Calculated properties

Ti(C2H5)F3(ads) → TiF3(ads) + C2H5(ads) on Al3Ti(110) with Al termination was studied in optB88-vdW//rev-vdW-DF2 (remark: this method puts whole depositions too far uphill), where its reaction energy (each species adsorbed separately) equals 0.58 eV.

the gas-phase ion-pair formation e⁻ + Ru(acac)2(CO) → Ru(acac)(CO)⁺ + acac⁻ + e⁻ (acac: acetylacetonato) was studied in B2GP-PLYP-D3(BJ)//ωB97X-D3(BJ) (remark: not checked against measurements), where its thermochemical threshold energy at 0 K equals 8.39 eV.